Formula, Symmetry, System, Theory, Remark, Result
ordered Mg₀.₁₂₅Cd₀.₅Hg₀.₃₇₅S, P3m1, "neutral Cd-site vacancy (site 4 of 4), 48-atom host supercell, chemical potentials taken from the elemental phases", DFT (r2SCAN), -, energy of formation 4.55 eV
pyrite-type SnN₂, -, -, optB86b-vdW, -, calculated direct band gap 1.538 eV
W₂Cr₂CN₃, P-6m2, -, r²SCAN+rVV10, -, heat of formation -0.30 eV per atom
GaAlSeS, P3m1, -, rev-vdW-DF2, -, volume per atom 23.4 Å3/atom
LaPdSn₂ (001) surface, Cmcm, slab thickness = 4.6 Å, hybrid DFT (HSE06), doubtful: it includes the strain energy of another functional's geometry, specific surface energy 0.92 J m-2
Hf₂AlC MAX phase, P6₃/mmc, -, TM, doubtful: it includes the strain energy of another functional's geometry, heat of formation -0.76 eV per atom
Ge₂SnCl₄F₄, C2/m, -, rev-vdW-DF2, -, heat of formation -1.63 eV per atom
Sr₂RuGa₆, P-3, "substitutional Ge on the Ga site, 1 out of 18", HISS, -, mean density of states in a window of roughly ±0.4 eV centred on EF 0.292 states/eV per atom
TlHfS2F, P21/m, "(010) surface, 5.5 Å film", hybrid DFT (HSE06), -, specific surface energy 0.55 J m-2
TiCoSn (010) surface, Pnma, slab thickness = 8.1 Å, r²SCAN+rVV10, -, specific surface energy 2.05 J m-2
AgInSe₂ (silver indium diselenide), R-3m, "substitutional Cd on the In site, 1 out of 7", MACE-MPA-0 (machine-learned potential), -, substitutional energy 0.43 eV
Al₆AsSb₅ (100) surface, C2, slab thickness = 12.9 Å, DFT (PBEsol), -, specific surface energy 0.62 J m-2
Pd₅Ag, P4/mmm, -, DFT (r2SCAN), -, cell length a 2.775 angstrom; unit-cell edge length c 11.91 angstrom; theoretical density 11.59 g/cm³; mean nearest-neighbour (NN) spacing 2.764 angstrom; separation of the closest pair of atoms 2.758 angstrom
MgZn₂S₃ (100) surface, Cmc2₁, slab thickness = 11.6 Å, DFT (PBEsol), -, IP 6.48 eV
Zr₅Ru₆Al, C2/m, -, DFT (r2SCAN), -, mean density of states in a window of roughly ±0.4 eV centred on EF 0.262 states/eV per atom
CdZn₅S₄Se₂, Pm, "substitutional Br on the Se site (site 1 of 2), 1 out of 4", hybrid DFT (HSE06), -, calculated width of the largest electronic gap close to EF 2.407 eV; calculated HOMO-LUMO gap 0.000 eV